Calculated properties

HSE06 + SOC run on hexagonal diamond Si (space group P63/mmc) finished: thermoelectric power of the undoped crystal at 600 K = -254 μV/K, thermoelectric power of the undoped crystal at 900 K = -199 μV/K
r2SCAN + SOC run on AgZnInSe3 (space group Cm) (remark: The undoped crystal's own electrons and holes change the coefficient by 10 μV/K or more up to 10¹⁹ per cm³ at 600 K and up to 10¹⁹ at 900 K, and the second set's often at heavier doping and lower temperature too. Those values, of which some even have their sign reversed, hang on the gap, and on giving electrons and holes the same relaxation time. r2SCAN usually makes a gap too narrow. HSE06 gives these bands a gap of 0.93 eV) finished: thermoelectric power of the undoped crystal at 300 K = -447 μV/K, thermoelectric power of the undoped crystal at 600 K = -215 μV/K, thermoelectric power of the undoped crystal at 900 K = -146 μV/K